Calculated properties

r2SCAN+D3(BJ) predicts that strontium monotelluride (SrTe) (P63/mmc) has a mean atomic volume of 37.4 Å³ per atom.
r²SCAN gives Hf3TiC2N2 (Cmmm) a mean atomic volume of 11.6 Å³ per atom.